First-principles data

Within DFT-r2SCAN, the BaCuSb(11-20) surface (P6$_3$/mmc, no. 194) (d$_{slab}$ = 9.1 Å) is found to have a VBM depth below vacuum of 3.38 eV.
The (010) surface of InAl2NAs2 (Cm) (7.5 Å film) was studied in DFT-PBEsol, where its VBM depth below vacuum equals 5.08 eV.
Within SCAN+rVV10, the ordered AlP$_{0.8}$Sb$_{0.2}$(100) surface (I-4, no. 82) (d$_{slab}$ = 4.4 Å) is found to have a VBM depth below vacuum of 5.27 eV.
Within HISS+SOC, a sheet of BiSbSeTe2 (R-3m) (3 layers) is found to have a VBM depth below vacuum of 5.22 eV.
Within r2SCAN+D3(BJ)-ATM, the K$_2$UO$_4$(001) surface (I4/mmm, no. 139) (d$_{slab}$ = 13.2 Å) is found to have a VBM depth below vacuum of 4.17 eV.
The (001) surface of rock-salt NaCl (Fm-3m) (5.6 Å film) was studied in PBEsol+D3(BJ), where its VBM depth below vacuum equals 6.85 eV. In the lab, NaCl (Fm-3m) shows an ionisation energy of 8.54 eV (photoelectric threshold).
the MgBi$_2$O$_6$(001) surface (P4$_2$/mnm, no. 136) (d$_{slab}$ = 9.8 Å) was studied in DFT-HSE06, where its VBM depth below vacuum equals 7.95 eV.
the tetragonal KBH$_4$(100) surface (d$_{slab}$ = 9.3 Å) was studied in DFT (LDA), where its VBM depth below vacuum equals 6.63 eV.
The (110) surface of SrWO4 (Cmc21) (11.2 Å film) was studied in mBEEF (remark: doubtful: the cells may differ in a second way, such as a distortion that only some of them made, so their differences needn't come from the stated change), where its VBM depth below vacuum equals 6.48 eV.
Within DFT-r2SCAN, a sheet of Ca2PbBr6 is found to have a VBM depth below vacuum of 7.36 eV.
Within DFT-r2SCAN, a (11-20) film of ZnAlPS (about 13 Å thick (on the ordered crystal's own axes), with As for the outermost P) is found to have a VBM depth below vacuum of 6.02 eV.
A sheet of ZrSn2SSe5 (Cm) (2 layers) was studied in mBEEF (remark: doubtful), where its VBM depth below vacuum equals 6.48 eV.